Computed values

Within r2SCAN-D4//PBE0-D3(BJ), the gas-phase reaction GeMe3(StBu) → GeMe3(SH) + Me2C=CH2 (remark: not checked against measurements) is found to have a molar enthalpy of reaction, Δ_rH_m, at 298 K of 66.2 kJ/mol.
the metathesis reaction MoO2I2 + AlCl3 → MoO2ClI + AlCl2I in the gas phase was studied in PBE0-D3(BJ)//ωB97X-D3(BJ) (remark: not checked against measurements), where its H(products) − H(reactants) at 298 K equals 11.7 kJ/mol.
Within r2SCAN-D4//PBE0-D3(BJ), the gas-phase reaction BCl2(NMe2) → BHCl2 + MeN=CH2 (remark: not checked against measurements) is found to have a molar enthalpy of reaction, Δ_rH_m, at 298 K of 233.2 kJ/mol.
the gas-phase reaction CH3CH2CH2CH2CH3 → CH3CH2CH2 + C2H5 was studied in rev-vdW-DF2//PBE0-D3(BJ), where its 298 K enthalpy of reaction equals 356.4 kJ/mol.